Calculated properties

[PBEsol on HSE06 geometries] c-boron nitride, Mg_B-Mg_B, charge -1, spin 1/2, about C2v symmetry, nucleus: B with 4 N at 1.46 to 1.60 Å, 1.46 Å from the atom with the most spin, mean of 2 alike (remark: the sign means little, as η is near 1): C_Q(¹¹B) = -0.65 MHz